Calculated properties

compound & space group & functional & result \\
\hline
Ca2In4Sn3 & C2/m & DFT (r2SCAN) & interband ε2 at 0.5 eV 129; interband ε2 at 0.75 eV 85; interband ε2 at 1 eV 59; interband ε2 at 1.25 eV 46; interband ε2 at 1.5 eV 37; interband ε2 at 2 eV 23 \\
Cu3Zn & I4/mmm & DFT (r2SCAN) & interband ε2 at 3 eV 6.0; interband ε2 at 5 eV 6.0 \\
Rh2IrPd & R-3m & DFT (r2SCAN) & interband ε2 at 0.5 eV 214; interband ε2 at 0.75 eV 153; interband ε2 at 1 eV 75; interband ε2 at 1.25 eV 49; interband ε2 at 1.5 eV 39; interband ε2 at 2 eV 30 \\
La2NiCu3Si4 & P-4m2 & DFT (r2SCAN) & interband ε2 at 0.5 eV 26; interband ε2 at 0.75 eV 22; interband ε2 at 1 eV 14; interband ε2 at 1.25 eV 14; interband ε2 at 1.5 eV 17; interband ε2 at 2 eV 14 \\
Cs3Tl2MgBr9 & P-3m1 & r2SCAN+rVV10 & interband ε2 at 0.5 eV 16; interband ε2 at 0.75 eV 6.4; interband ε2 at 1 eV 2.5; interband ε2 at 1.25 eV 2.2; interband ε2 at 1.5 eV 0.79; interband ε2 at 2 eV 1.8 \\
BaCu2Al5 & Immm & DFT (r2SCAN) & interband ε2 at 0.5 eV 33; interband ε2 at 0.75 eV 16; interband ε2 at 1 eV 15; interband ε2 at 1.25 eV 25; interband ε2 at 1.5 eV 26; interband ε2 at 2 eV 35 \\
LaPt2Ga2 & I4/mmm & DFT (r2SCAN) & interband ε2 at 0.5 eV 49; interband ε2 at 0.75 eV 51; interband ε2 at 1 eV 31; interband ε2 at 1.25 eV 18; interband ε2 at 1.5 eV 11; interband ε2 at 2 eV 7.5 \\
Mg14CuSb & P-6m2 & DFT (r2SCAN) & interband ε2 at 0.5 eV 139; interband ε2 at 0.75 eV 113; interband ε2 at 1 eV 81; interband ε2 at 1.25 eV 55; interband ε2 at 1.5 eV 36; interband ε2 at 2 eV 17 \\
LuGa2 & Imma & DFT (r2SCAN) & interband ε2 at 0.5 eV 52; interband ε2 at 0.75 eV 40; interband ε2 at 1 eV 35; interband ε2 at 1.25 eV 28; interband ε2 at 1.5 eV 23; interband ε2 at 2 eV 19 \\
Ta5NbSn2 & P-4m2 & DFT (r2SCAN) & interband ε2 at 0.5 eV 60; interband ε2 at 0.75 eV 43; interband ε2 at 1 eV 25; interband ε2 at 1.25 eV 26; interband ε2 at 1.5 eV 30; interband ε2 at 2 eV 26 \\
Sr2Rh4AgSn3 & P-4m2 & DFT (r2SCAN) & interband ε2 at 3 eV 9.6; interband ε2 at 5 eV 4.1 \\
CsEuS2 & P63/mmc & r2SCAN+rVV10 & interband ε2 at 3 eV 0.77; interband ε2 at 5 eV 3.8 \\
SrPd3Ga4 & P4/mmm & DFT (r2SCAN) & interband ε2 at 0.5 eV 80; interband ε2 at 0.75 eV 42; interband ε2 at 1 eV 29; interband ε2 at 1.25 eV 27; interband ε2 at 1.5 eV 23; interband ε2 at 2 eV 13 \\
Ca2Cu2In & C2/c & DFT (r2SCAN) & interband ε2 at 3 eV 4.9; interband ε2 at 5 eV 5.2 \\
VCoCuAl & F-43m & DFT (r2SCAN) & interband ε2 at 0.5 eV 51; interband ε2 at 0.75 eV 54; interband ε2 at 1 eV 55; interband ε2 at 1.25 eV 37; interband ε2 at 1.5 eV 27; interband ε2 at 2 eV 17 \\
Sr2Pd6Sb3 & P-62m & DFT (r2SCAN) & interband ε2 at 3 eV 8.3; interband ε2 at 5 eV 5.0 \\
V4InGaC2 & P-6m2 & DFT (r2SCAN) & interband ε2 at 0.5 eV 33; interband ε2 at 0.75 eV 40; interband ε2 at 1 eV 24; interband ε2 at 1.25 eV 16; interband ε2 at 1.5 eV 16; interband ε2 at 2 eV 24 \\
Ti2V4C3P3 & C2/c & DFT (r2SCAN) & interband ε2 at 3 eV 15; interband ε2 at 5 eV 12 \\
YPd7Sb2 & I4/mmm & DFT (r2SCAN) & interband ε2 at 0.5 eV 38; interband ε2 at 0.75 eV 30; interband ε2 at 1 eV 28; interband ε2 at 1.25 eV 21; interband ε2 at 1.5 eV 23; interband ε2 at 2 eV 25 \\
PrB2C2 & P4/mbm & DFT (r2SCAN) & interband ε2 at 3 eV 3.9; interband ε2 at 5 eV 4.9 \\
Sr4GaAl3 & Pmm2 & DFT (r2SCAN) & interband ε2 at 3 eV 6.3; interband ε2 at 5 eV 4.6 \\
Ca2Pt3Si & R-3m & DFT (r2SCAN) & interband ε2 at 0.5 eV 70; interband ε2 at 0.75 eV 52; interband ε2 at 1 eV 35; interband ε2 at 1.25 eV 27; interband ε2 at 1.5 eV 20; interband ε2 at 2 eV 15 \\
Ag2Ga5 & R-3m & DFT (r2SCAN) & interband ε2 at 0.5 eV 174; interband ε2 at 0.75 eV 133; interband ε2 at 1 eV 76; interband ε2 at 1.25 eV 51; interband ε2 at 1.5 eV 38; interband ε2 at 2 eV 22 \\
Fe4Co5 & I4/mmm & DFT (r2SCAN) & interband ε2 at 0.5 eV 35; interband ε2 at 0.75 eV 21; interband ε2 at 1 eV 17; interband ε2 at 1.25 eV 13; interband ε2 at 1.5 eV 15; interband ε2 at 2 eV 16 \\
Ba2MgAg3In4 & P-4m2 & DFT (r2SCAN) & interband ε2 at 3 eV 7.4; interband ε2 at 5 eV 4.5 \\
FeIr2 & I4/mmm & DFT (r2SCAN) & interband ε2 at 3 eV 22; interband ε2 at 5 eV 7.3 \\
CaNi4Ga2 & P42/mnm & DFT (r2SCAN) & interband ε2 at 3 eV 10; interband ε2 at 5 eV 4.9 \\
Sn5Sb4As & I4/mmm & r2SCAN+rVV10 & interband ε2 at 0.5 eV 47; interband ε2 at 0.75 eV 18; interband ε2 at 1 eV 50; interband ε2 at 1.25 eV 83; interband ε2 at 1.5 eV 45; interband ε2 at 2 eV 25 \\
Ca3Cu2Ge4 & C2/m & DFT (r2SCAN) & interband ε2 at 0.5 eV 23; interband ε2 at 0.75 eV 23; interband ε2 at 1 eV 18; interband ε2 at 1.25 eV 14; interband ε2 at 1.5 eV 14; interband ε2 at 2 eV 12 \\
Ti3Co2In3 & P-62m & DFT (r2SCAN) & interband ε2 at 0.5 eV 57; interband ε2 at 0.75 eV 34; interband ε2 at 1 eV 27; interband ε2 at 1.25 eV 32; interband ε2 at 1.5 eV 34; interband ε2 at 2 eV 24 \\
Sc2Ni3Zn & P63/mmc & DFT (r2SCAN) & interband ε2 at 3 eV 11; interband ε2 at 5 eV 5.9 \\
Pd4GaBi5 & C2/m & DFT (r2SCAN) & interband ε2 at 3 eV 12; interband ε2 at 5 eV 7.1 \\